Relaxed structures from a DFT study of Zr on Ta's site at the 1/2⟨111⟩ edge dislocation in Ta (Im-3m)

They can include metastable forms and reference structures, such as a clean host or a free molecule. Learned potentials proposed many of the starting structures, and made any amorphous part.

The defect in the perfect supercell (Ta215Zr), relaxed in PBEsol with the first 40 atoms held:
216
Lattice="22.7373 0 0 11.3687 20.8855 4.0194 0 0 8.0389" pbc="T T T"
Ta 14.211 0 0
Ta 15.158 0 2.68
Ta 15.158 9.283 2.68
Ta 9.474 13.924 2.68
Ta 12.316 13.924 2.68
Ta 15.158 13.924 2.68
Ta 18 13.924 2.68
Ta 14.211 2.321 4.019
Ta 14.211 6.962 4.019
Ta 14.211 11.603 4.019
Ta 22.737 16.244 4.019
Ta 25.58 16.244 4.019
Ta 28.422 16.244 4.019
Ta 13.263 0 5.359
Ta 13.263 9.283 5.359
Ta 10.421 13.924 5.359
Ta 13.263 13.924 5.359
Ta 16.106 13.924 5.359
Ta 18.948 13.924 5.359
Ta 24.632 18.565 5.359
Ta 27.474 18.565 5.359
Ta 12.316 11.603 6.699
Ta 15.158 11.603 6.699
Ta 20.843 16.244 6.699
Ta 23.685 16.244 6.699
Ta 26.527 16.244 6.699
Ta 29.369 16.244 6.699
Ta 14.211 9.283 8.039
Ta 11.369 13.924 8.039
Ta 14.211 13.924 8.039
Ta 17.053 13.924 8.039
Ta 25.58 18.565 8.039
Ta 13.263 11.603 9.379
Ta 16.106 11.603 9.379
Ta 21.79 16.244 9.379
Ta 24.632 16.244 9.379
Ta 27.474 16.244 9.379
Ta 30.316 16.244 9.379
Ta 23.685 18.565 10.719
Ta 26.527 18.565 10.719
Ta 11.37 -0.002 0
Ta 17.051 -0.001 0
Ta 4.744 2.312 1.341
Ta 7.584 2.318 1.342
Ta 10.424 2.319 1.34
Ta 13.264 2.32 1.34
Ta 16.104 2.321 1.339
Ta 18.943 2.317 1.34
Ta 21.782 2.316 1.341
Ta 4.743 6.969 1.341
Ta 7.584 6.964 1.341
Ta 10.424 6.963 1.34
Ta 13.264 6.963 1.34
Ta 18.943 6.965 1.34
Ta 21.782 6.966 1.341
Ta 1.879 2.276 1.361
Ta 24.616 7.006 1.361
Ta 9.476 -0.001 2.679
Ta 12.317 -0.001 2.68
Ta 20.838 -0.002 2.68
Ta 3.806 4.64 2.721
Ta 6.639 4.642 2.682
Ta 9.477 4.641 2.683
Ta 12.317 4.641 2.679
Ta 15.157 4.641 2.679
Ta 17.996 4.641 2.678
Ta 20.833 4.641 2.681
Ta 23.675 4.641 2.675
Ta 6.635 9.285 2.679
Ta 9.475 9.284 2.679
Ta 12.316 9.284 2.679
Ta 17.998 9.285 2.679
Ta 20.838 9.285 2.68
Ta 23.679 9.295 2.682
Ta 26.527 9.287 2.679
Ta 20.842 13.924 2.68
Ta 23.684 13.925 2.68
Ta 26.527 13.926 2.679
Ta 29.37 13.925 2.679
Ta 2.842 2.313 4.018
Ta 5.69 2.316 4.019
Ta 8.532 2.319 4.02
Ta 11.371 2.32 4.02
Ta 17.05 2.32 4.019
Ta 19.889 2.318 4.019
Ta 22.732 2.316 4.018
Ta 5.69 6.967 4.019
Ta 8.532 6.964 4.02
Ta 11.371 6.963 4.02
Ta 17.05 6.963 4.019
Ta 19.889 6.964 4.019
Ta 22.732 6.967 4.019
Ta 25.579 6.968 4.019
Ta 8.528 11.604 4.019
Ta 11.37 11.604 4.019
Ta 17.052 11.604 4.019
Ta 19.894 11.605 4.019
Ta 22.736 11.605 4.02
Ta 25.579 11.607 4.019
Ta 28.422 11.605 4.019
Ta 11.368 16.243 4.02
Ta 14.211 16.242 4.019
Ta 17.054 16.243 4.019
Ta 19.895 16.244 4.019
Ta 31.264 16.244 4.019
Ta 11.365 20.879 4.019
Ta 14.211 20.876 4.019
Ta 17.057 20.879 4.02
Ta 19.899 20.883 4.019
Ta 31.26 20.883 4.019
Ta 24.615 4.642 5.316
Ta 7.584 -0.002 5.358
Ta 16.105 -0.001 5.359
Ta 18.946 -0.001 5.359
Ta 4.746 4.641 5.363
Ta 7.588 4.642 5.358
Ta 10.425 4.641 5.36
Ta 13.264 4.641 5.359
Ta 16.104 4.641 5.359
Ta 18.945 4.641 5.355
Ta 21.782 4.641 5.357
Ta 7.583 9.284 5.359
Ta 10.424 9.285 5.359
Ta 16.105 9.284 5.359
Ta 18.946 9.284 5.359
Ta 21.786 9.286 5.359
Ta 24.631 9.288 5.36
Ta 27.478 9.294 5.356
Ta 7.58 13.924 5.359
Ta 21.789 13.925 5.359
Ta 24.632 13.926 5.359
Ta 27.475 13.925 5.358
Ta 10.419 18.562 5.358
Ta 13.263 18.559 5.358
Ta 16.107 18.559 5.359
Ta 18.949 18.564 5.359
Ta 21.791 18.564 5.36
Ta 30.314 18.563 5.359
Ta 3.805 2.276 6.677
Ta 6.639 2.316 6.697
Ta 9.479 2.317 6.698
Ta 12.318 2.32 6.7
Ta 15.157 2.321 6.698
Ta 17.998 2.319 6.698
Ta 20.837 2.319 6.697
Ta 23.678 2.313 6.697
Ta 6.639 6.966 6.698
Ta 9.478 6.965 6.698
Ta 12.318 6.962 6.699
Ta 15.157 6.962 6.698
Ta 17.997 6.963 6.698
Ta 20.837 6.965 6.697
Ta 23.678 6.969 6.698
Ta 26.542 7.006 6.677
Ta 6.634 11.605 6.7
Ta 9.476 11.605 6.699
Ta 17.999 11.604 6.699
Ta 20.842 11.604 6.699
Ta 23.683 11.609 6.699
Ta 26.527 11.609 6.7
Ta 9.473 16.244 6.699
Ta 12.316 16.243 6.7
Ta 15.159 16.242 6.699
Ta 18.001 16.243 6.699
Ta 12.311 20.874 6.701
Ta 15.16 20.88 6.698
Ta 18.004 20.883 6.699
Ta 29.366 20.883 6.699
Zr 2.842 4.64 8.038
Ta 5.735 4.641 8.041
Ta 8.539 4.641 8.04
Ta 11.371 4.641 8.039
Ta 14.211 4.641 8.039
Ta 17.05 4.641 8.038
Ta 19.883 4.641 8.037
Ta 22.686 4.642 8.036
Ta 5.688 9.288 8.038
Ta 8.53 9.286 8.039
Ta 11.37 9.284 8.039
Ta 17.052 9.284 8.038
Ta 19.891 9.285 8.039
Ta 22.733 9.288 8.038
Ta 25.579 9.292 8.039
Ta 8.527 13.924 8.039
Ta 19.895 13.924 8.039
Ta 22.737 13.926 8.039
Ta 25.579 13.927 8.039
Ta 28.422 13.925 8.038
Ta 11.368 18.563 8.039
Ta 14.211 18.561 8.039
Ta 17.054 18.563 8.038
Ta 19.896 18.563 8.039
Ta 22.738 18.564 8.039
Ta 28.42 18.564 8.039
Ta 31.262 18.564 8.04
Ta 16.103 6.962 9.378
Ta 7.58 11.604 9.379
Ta 10.422 11.604 9.379
Ta 18.946 11.605 9.378
Ta 21.788 11.606 9.378
Ta 24.632 11.609 9.377
Ta 27.475 11.607 9.378
Ta 10.42 16.243 9.379
Ta 13.263 16.242 9.379
Ta 16.106 16.243 9.378
Ta 18.948 16.244 9.378
Ta 13.263 20.88 9.379
Ta 16.111 20.874 9.376
Ta 21.792 20.883 9.379
Ta 33.155 20.883 9.379
Ta 12.315 18.56 10.718
Ta 15.158 18.559 10.72
Ta 18.003 18.562 10.719
Ta 20.844 18.563 10.719
Ta 29.368 18.564 10.718
Ta 32.21 18.564 10.718
